With r2SCAN+rVV10, we obtain for 3R-WSe<sub>2</sub> (space group R3m) a net magnetic moment μ of 0.0 Bohr magnetons per atom. Calculations on rutile-type FeO<sub>2</sub> with r2SCAN yield a largest site-resolved magnetic moment of 2.93 μB, a magnetisation μ<sub>0M</sub> of 0.00 T and an energy change from FM to the most stable non-FM ordering of -198 meV per magnetic atom. With r2SCAN, we obtain for Sc<sub>2</sub>SbTe (space group R-3m) a calculated band gap E<sub>g</sub> of 0.0 eV. With r2SCANh, we obtain for Cs<sub>2</sub>AuCdAlSiP<sub>4</sub> (space group P2) a calculated min. direct gap of 2.16 eV and a density of 4.46 g/cm^3. Calculations on PbMnVO<sub>5</sub> (space group Pbam) (temperature: 300) with r2SCAN (remark: without scattering by spins) yield a lattice thermal conductivity along the most conductive direction at room temperature (BTE, r2SCAN) of 2.33 W/(m·K), a mean κ<sub>lat</sub> at room temperature with no phonon–isotope scattering (r2SCAN phonon BTE) of 1.99 W/(m·K), a κ<sub>ph</sub>,a (300 K, r2SCAN BTE) of 1.96 W/(m·K), a κ<sub>ph</sub>(300 K) parallel to b from the Peierls–Boltzmann equation at the r²SCAN level of 1.66 W/(m·K) and a lattice thermal conductivity κ<sub>L</sub> in the c direction at room temperature from the phonon BTE with the r2SCAN functional of 2.33 W/(m·K). With HSE06+D3, we obtain for AuAlSnTe4 (space group I-4) a formation energy from the elements of -0.2 eV per atom. Calculations on Ge2Si (space group Cmcm) (temperature: 300) with Boltzmann equation in PET-MAD, on a structure that the potential relaxed and DFT didn't yield a relative coherence contribution to the lattice thermal conductivity at room temperature (BTE, machine-learned potential) of 0.30 %, a four-phonon scattering fraction for heat-carrying phonons at room temperature (BTE, MLIP) of 6.8 %, a mean free path above which phonons carry half of the heat at room temperature (Boltzmann transport, machine-learned potential) of 334.8 nm, a lattice contribution to the a-axis thermal conductivity at room temperature (MLFF + BTE) of 42.38 W/(m·K), a lattice thermal conductivity κ<sub>b</sub> at room temperature from BTE calculations with an ML potential of 31.66 W/(m·K) and a κ<sub>ph</sub> ∥ c (300 K, BTE, ML potential) of 20.79 W/(m·K). Calculations on Y<sub>3</sub>Zr<sub>9</sub>Pt<sub>9</sub>Au<sub>3</sub>Sb<sub>16</sub> (space group R3) with r2SCAN with independent particles and HSE06's gap, where absorption reaches 1 per μm (remark: by direct transitions alone, 0.26 eV above the indirect gap) yield a photon energy at α = 1 × 10⁴ cm⁻¹ of 1.25 eV. With r2SCANh, we obtain for beta-SrCN<sub>2</sub> a total (electronic + ionic) dielectric constant of 7. Calculations on Rh<sub>7</sub>As<sub>5</sub>Se<sub>11</sub> (space group R3) with r2SCAN yield an average volume per atom of 19 Å^3/atom. With anisotropic Eliashberg theory in r2SCAN, we obtain for Ti<sub>4</sub>NbC<sub>3</sub>N<sub>2</sub> (space group R-3m) (spin-orbit: if heavy) an anisotropic Eliashberg T<sub>c</sub> (r2SCAN, with any spin-orbit correction) of 1.9 K. In experiments on ZrTe3 (P21/m), the density is 6970 kg/m³. Calculations on ZrTe<sub>3</sub> (space group Cmcm) with r2SCAN+D4 yield a density of 6.87 g/cm^3, a signed distance to the hull of all other phases (positive above) of 191 meV/atom and a density of states at the Fermi level of 0.32 per eV per atom.